DFT results

Zn4SSe2Te in Pmm2 / PBEsol (remark: doubtful) / directionally averaged hole effective mass (harmonic mean): 0.431 m₀
orthorhombic WPO4 in #38 / HSE06 / electronic DOS in a window of about ±0.4 eV centered on the Fermi energy: 0.247 states/eV per atom
Zr3RhIn3Ge2 in P-62m / r2SCAN / calculated electronic band gap: 0.00 eV
CaLiScIn in F-43m, on the lattice of CaMgScIn / optB88-vdW (remark: without LO-TO splitting) / highest Γ-point phonon frequency: 263 1/cm
wurtzite beryllium oxide, +5.4% [11-20]/[0001] shear strain / PET-OMAD-S (machine-learned potential) / E_strained − E_unstrained: 7.954 meV atom⁻¹ / shear stress σ_s: 6.956 GPa
orthorhombic Cd2SO in #26 / PET-MAD-S 1.6 (machine-learned potential) / volume per atom: 20.1 Å³/atom
hexagonal LaFBr2 in #194, -1.5% uniaxial deformation along [11-20] / r2SCAN+D3(BJ) / minimum optical phonon frequency ω_min at the Γ point (imaginary modes negative): 17.15 1/cm
1T-manganese diselenide, +0.75% (0001) biaxial strain / rVV10 / magnetic moment per atom: 0.98 μB per atom; vs experimental value: MnSe2 (P-3m1): saturation moment per atom 1.3 μB (monolayer, film, approximate, MBE-grown on GaSe-seeded GaAs)